{"formula": "Sn2MgO2Cl2", "sg": "C2/m", "xc": "r²SCAN+rVV10", "mean distance between the magnesium site and the 2 closest atoms [angstrom]": 2.031}